Calculated properties

monoclinic Sr4Ca2SnGeS8 (space group C2/m); N12-SX; theoretical electronic band gap 2.61 eV
tetragonal magnesium cadmium zinc sulfide MgCd6ZnS8 (space group P-42m), at 2 GPa; DFT (PBEsol); V/N 23.0 Å^3/atom
trigonal Si2Te3 (space group P-31m); SCAN; average DOS within approximately ±0.2 eV of the Fermi level 0.352 states/eV per atom
monoclinic C10F8 (space group P21/c), +0.8% uniaxial strain along [010]; PET-OMat-S+D3(BJ) (machine-learned potential); elastic strain energy -0.001 meV/atom; σ (uniaxial, tension positive) -0.017 GPa